DFT results

Compound; Case; Theory; Remark; Result
an extra Ge atom in amorphous Ru72B28; relaxed from the largest voids, mean over sites; DFT (r2SCAN); "this method missed its lab check; a learned potential made the glass; some hops end in hardly any well; single hops understate the barrier to diffusion"; barrier of the easiest single hop 1.78 eV
single interstitial P atom in a-W36Si14N50; optimized from starting points in the largest free-volume pockets, avg. over sites; RPBE on r²SCAN geometries; "the same calculation in r2SCAN missed its lab check; a learned potential made the glass; some hops end in hardly any well; some hops don't start from their lowest state; the glass settled further at some sites; single hops understate the barrier to diffusion"; "barrier of the easiest single hop 1.24 eV; solution energy at the easiest hop's saddle (against bulk P) 1.65 eV"
single interstitial V atom in a-W36Si14N50; optimized from starting points in the largest free-volume pockets, avg. over sites; DFT (r2SCAN); "this method missed its lab check; a learned potential made the glass; the glass settled further at some sites; single hops understate the barrier to diffusion"; "barrier of the easiest single hop 1.28 eV; solution energy at the easiest hop's saddle (against bulk V) 0.29 eV"
single interstitial Zr atom in a-TaB2; optimized from starting points in the largest free-volume pockets, avg. over sites; DFT (r2SCAN); "this method missed its lab check; a learned potential made the glass; single hops understate the barrier to diffusion"; "barrier of the easiest single hop 3.05 eV; solution energy at the easiest hop's saddle (against bulk Zr) 2.61 eV"